Computed values

According to DFT-r2SCAN, Al on Si's site next to interstitial Na in diamond cubic Si (space group Fd-3m) (charge 0) (remark: such values missed their lab check; one k-point can split like atoms by about 0.3 eV; the frozen core may make Si's shifts 10 to 20% too large) has an initial-state Si 2p core-level binding-energy shift relative to the perfect crystal, averaged over 3 atoms 2.3 Å from the defect center of -0.40 eV, an initial-state Si 2p core-level binding-energy shift relative to the perfect crystal, averaged over 3 atoms 3.2 Å from the defect center of 0.21 eV, a Si 2p binding energy shift relative to defect-free bulk in the initial-state approximation (single atom 3.6 Å from the defect centre) of -0.56 eV, an initial-state Si 2p core-level binding-energy shift relative to the perfect crystal, averaged over 3 atoms 3.7 Å from the defect center of 0.18 eV, a Si 2p binding energy shift relative to defect-free bulk in the initial-state approximation (single atom 4.0 Å from the defect centre) of -0.07 eV and an initial-state Si 2p core-level binding-energy shift relative to the perfect crystal, averaged over 3 atoms 4.8 Å from the defect center of -0.08 eV.